{"compound": "elementary step Al(CH3CH(CH2)CH3)F* → CH3CH(CH2)CH3* + AlF* over CoAl(110) (Al/Co-terminated)", "method": "RPBE//rev-vdW-DF2", "remark": "this method puts whole depositions too far uphill", "reaction energy at infinite separation of the adsorbed species [eV]": 0.00}
{"compound": "clean (0001) surface of ruthenium", "system": "reaction C6H13S* → C6H12 + SH* at a full inhibitor layer of hexanethiol (bound by HexSH → C6H13S* + ½ H2; 5.7 per nm²), A = 1.57 nm² per cell", "method": "RPBE//r2SCAN+rVV10", "remark": "r2SCAN+rVV10 missed its lab check on layers' densities and losses", "reaction energy to the adsorbed products [eV]": 1.31}
{"compound": "(100) face of germanium in the 2×1 reconstruction, with each dimer passivated by one OH and one H and OH confined to one side of the row", "system": "etch step (*Ge)2(*GeH)Ge(OH) + HCl(g) → (*Ge)2(*GeH)GeCl + H2O(g) (HCl replacing OH), at the Ge that starts bonded to O at 1.80, Ge at 2.44, Ge at 2.45 and Ge at 2.52 Å, whose 1.80 Å bond breaks, 1.28 nm² cell", "method": "RPBE//r2SCAN+rVV10", "remark": "not checked against measurements", "reaction energy ΔEr (free reactants → free products) [eV]": -0.58, "energy of the adsorbed products relative to the separated reactants [eV]": -0.70, "E_des of the gaseous product [eV]": 0.13}
{"compound": "*CH3CH2CH2 → *CH3CHCH2 + *H on C54-TiSi2(111) (Si-terminated)", "method": "rev-vdW-DF2", "remark": "not checked against measurements", "reaction energy at infinite separation of the adsorbed species [eV]": 0.39}
{"compound": "the reaction CH3NH2* → CH3NH* + H* on N-terminated ε-TaN(10-11)", "method": "RPBE//rev-vdW-DF2", "remark": "not checked against measurements", "reaction energy at infinite separation of the adsorbed species [eV]": -0.92}
{"compound": "the reaction Al(N(CH3)2)(Cp)* → Al(N(CH3)2)* + (Cp)* on Al/Ni-terminated NiAl(110)", "method": "r2SCAN+rVV10//rev-vdW-DF2", "remark": "this method puts whole depositions too far uphill", "reaction energy at infinite separation of the adsorbed species [eV]": 0.40}
{"compound": "hydroxylated α-Al2O3(0001), with 15.3 bridging OH per nm²", "system": "reaction O-H* + O-ZrCl3* → (O)2ZrCl2* + HCl (later ligand exchange; following O-H* + ZrCl4 → O-ZrCl3* + HCl; the grafted Zr is bonded to one O and two OH of the surface), 1.37 nm² cell", "method": "r2SCAN+rVV10", "remark": "not checked against measurements; other bonds change too", "overall reaction energy, products separated [eV]": 2.04, "ΔE_rxn (adsorbed products, before desorption) [eV]": 1.24, "energy required to desorb the gaseous product [eV]": 0.79}
{"compound": "H-precovered 4H-SiC(000-1) surface with bilayer steps, bare only where the reaction needs open sites", "system": "reaction C2H2(g) → C2H2* (addition to dangling bonds; one C atom bonds to each site) at an atom of a step's edge and the lower terrace's nearest (bare Si and bare C), A = 2.62 nm² per surface cell", "method": "HSE06-D3(BJ)//r2SCAN+rVV10", "remark": "not checked against measurements", "overall reaction energy, from the separated reactants to the product [eV]": -5.11}